O-deficient site (V_O) with 2 F added, close to the a-Al2O3/a-In3GaZn2O8 interface (2.6 angstroms inside the In3GaZn2O8 (amorphous) from interface 1) was studied in HSE (remark: one site in one model; the defect moves or rebonds away from this site; a lower structure may be missing; not checked against measurements), where its EB (bound if positive) relative to 2 separate interstitial F atoms at 5.9 Å in a-In3GaZn2O8, for EF = E_VBM(a-In3GaZn2O8) equals 1.98 eV and its EB (bound if positive) relative to 2 separate interstitial F atoms at 5.9 Å in a-In3GaZn2O8, for EF = E_midgap(a-In3GaZn2O8) equals 1.98 eV.